Computed values

* Mg3Cd3Zn2Se8 (P-4), neutral Cd vacancy (site 2 of 2), 32-atom cell, from the pure elements: DFT-LDA (remark: doubtful: it includes the strain energy of another functional's geometry) E_form 3.6 eV
* La2CuIn7 (P4mm), neutral vacancy on the In sublattice (site 3 of 5), 30-atom simulation cell, with respect to the elemental phases: PET-MAD-S 1.6 (machine-learned potential) E_form -0.2 eV
* SnGe7SeTe7 (P1), neutral Se antisite on the Te site (site 6 of 7), 32-atom simulation cell, with respect to the elemental phases: rVV10 (remark: doubtful: it includes the strain energy of another functional's geometry) E_form -0.5 eV
* LiSrP (P6_3/mmc), neutral P interstitial, 24-atom simulation cell, with respect to the elemental phases: HSE06 hybrid DFT (remark: doubtful: it includes the strain energy of another functional's geometry) E_form 1.8 eV
* Sc4AgZn2Al (R-3m), neutral Zn vacancy, 32-atom cell, from the pure elements: PET-OMat-S (machine-learned potential) E_form 1.6 eV
* Rb2TaSCl5 (I4mm), neutral vacancy on the Ta sublattice, 36-atom simulation cell, with respect to the elemental phases: SCAN+rVV10 (remark: doubtful: it includes the strain energy of another functional's geometry) E_form 7.1 eV
* HfZr2C2N (P3m1), neutral O at an interstitial site, 24-atom simulation cell, with respect to the elemental phases: MACE-MPA-0 (machine-learned potential) E_form 0.2 eV
* HfZrTaS6 (P312), neutral O at an interstitial site, 27-atom simulation cell, with respect to the elemental phases: r2SCAN meta-GGA (remark: doubtful: it includes the strain energy of another functional's geometry) E_form -1.5 eV
* Ru3CoAl4 (P4/mmm), neutral vacancy on the Al sublattice (8-fold site), 32-atom simulation cell, with respect to the elemental phases: PET-MAD-S 1.6 (machine-learned potential) E_form 4.6 eV
* Mg2NiAg (Fm-3m), neutral vacancy on the Mg sublattice, 32-atom simulation cell, with respect to the elemental phases: PET-OMat-S (machine-learned potential) E_form 1.9 eV
* Co3Ni4Al7 (Pm), neutral vacancy on the Co sublattice (site 2 of 3), 28-atom simulation cell, with respect to the elemental phases: r2SCAN meta-GGA E_form 0.9 eV
* Ti4SnTe8 (I-4m2), neutral vacancy on the Te sublattice (3-fold site), 26-atom simulation cell, with respect to the elemental phases: TM (remark: doubtful: it includes the strain energy of another functional's geometry) E_form 3.3 eV
* Sn7Ge4Si (P3m1), neutral Ge interstitial, 36-atom simulation cell, with respect to the elemental phases: HSE06 hybrid DFT (remark: doubtful: it includes the strain energy of another functional's geometry) E_form 2.7 eV
* Ga7As5Sb2 (P1), neutral vacancy on the Sb sublattice (site 2 of 2), 28-atom simulation cell, with respect to the elemental phases: r2SCAN meta-GGA E_form 3.0 eV
* Mo2C (Pnnm), neutral O interstitial, 24-atom cell, Mo-rich: DFT (PBEsol) E_form -0.5 eV
* YPb2SbO6 (C2/m), neutral Y-on-Sb antisite, 40-atom cell, from the pure elements: r2SCAN+rVV10 E_form -1.2 eV
* HfTa4Nb2C7 (C2/m), neutral C vacancy (next to 2 Hf, 1 Nb and 3 Ta), 28-atom cell, from the pure elements: DFT-LDA (remark: doubtful: it includes the strain energy of another functional's geometry) E_form 1.0 eV
* HgFeC4N4S4 (I-4), neutral C antisite on the N site, 28-atom simulation cell, with respect to the elemental phases: HSE06 hybrid DFT (remark: doubtful: it includes the strain energy of another functional's geometry) E_form 2.9 eV
* Sc3TaCo4 (P4/mmm), neutral Sc-on-Ta antisite, 32-atom cell, from the pure elements: DFT (PBEsol) E_form -0.5 eV
* Nb5B2As (Fmmm), neutral B antisite on the As site, 32-atom simulation cell, with respect to the elemental phases: r2SCAN meta-GGA E_form 1.5 eV
* Ba2Pt3PdGa4 (C222), neutral Pd antisite on the Ga site (site 1 of 3), 30-atom simulation cell, with respect to the elemental phases: HSE06 hybrid DFT (remark: doubtful: it includes the strain energy of another functional's geometry) E_form 0.5 eV
* ordered Sn0.3125Ge0.5625Si0.125 (Cm), neutral vacancy on the Ge sublattice (site 7 of 9), 48-atom simulation cell, with respect to the elemental phases: DFT-LDA (remark: doubtful: it includes the strain energy of another functional's geometry) E_form 2.8 eV
* ordered Ta0.25Nb0.75P (P1), neutral vacancy on the P sublattice (site 3 of 5), 32-atom simulation cell, with respect to the elemental phases: r2SCAN meta-GGA E_form 4.4 eV
* Ni2CuIn (I-4m2), neutral vacancy on the In sublattice, 32-atom simulation cell, with respect to the elemental phases: SevenNet-0 (machine-learned potential) E_form 1.7 eV
* RhPd2In4 (I4/mmm), neutral Rh antisite on the In site, 28-atom simulation cell, with respect to the elemental phases: r2SCAN meta-GGA E_form 0.7 eV
* PtAgBi6 (R-3), neutral Bi antisite on the Ag site, 32-atom simulation cell, with respect to the elemental phases: HSE06 hybrid DFT (remark: doubtful: it includes the strain energy of another functional's geometry) E_form 0.1 eV
* RhIn6 (P4/mmm), neutral In antisite on the Rh site, Rh-rich case, periodic cell with 28 atoms: SevenNet-l3i5 (machine-learned potential) (remark: doubtful: it relaxed to a cell whose proportions differ from the given one's by over 8%) E_form 1.8 eV
* MgRh4NiIn2 (P4/mmm), neutral Rh antisite on the Ni site, 32-atom simulation cell, with respect to the elemental phases: DFT (PBEsol) E_form 0.4 eV
* ferrous molybdate (F-43m), neutral Mo antisite on the Fe site, 24-atom simulation cell, with respect to the elemental phases: r2SCAN meta-GGA E_form 1.6 eV
* TaMoS3Se (P-3m1), neutral vacancy on the S sublattice (site 1 of 3), 36-atom simulation cell, with respect to the elemental phases: rVV10 E_form 3.3 eV
* Ga2Al5PAs6 (Cm), neutral P-on-Ga antisite (next to 3 As and 1 P), 28-atom cell, from the pure elements: OFR2 (remark: doubtful: it includes the strain energy of another functional's geometry) E_form 2.5 eV
* Y2PdAuAl4 (Amm2), neutral Y vacancy (next to 10 Al, 2 Au, 3 Pd and 2 Y), 32-atom cell, from the pure elements: rev-vdW-DF2 (remark: doubtful: it includes the strain energy of another functional's geometry) E_form 3.2 eV